DFT results

Formula	Symmetry	System	Method	Remark	Ionisation energy [eV]
AlAsSiS	-	In atom occupying an Al lattice site (In_{Al}) in a sheet, substitution level 1/12	PBEsol+D3(BJ)	doubtful	5.8
SnGe2(001) slab	I4_1/amd	slab thickness 9.0 Å, H-passivated	r2SCAN	-	4.7
Ba2SbSnP	P21/m	(010) surface, 6.9 Å film	HSEsol	-	3.7
ordered RbAuSe0.5Te0.5(010) slab	Amm2	thickness t = 14.0 Å	HSEsol	doubtful: the cells may differ in a second way, such as a distortion that only some of them made, so their differences needn't come from the stated change	5.0